DFT results

- Pt2CuAl4 [R-3m]: SevenNet-0 (machine-learned potential) compression modulus 138 GPa
- Sb2B2P3As [No. 156]: GGA-PBEsol compression modulus 74 GPa
- AlRe4W [No. 216]: HSE03 compression modulus 304 GPa
- ordered Ta0.5Nb0.5AsP [No. 6]: GGA-PBEsol compression modulus 156 GPa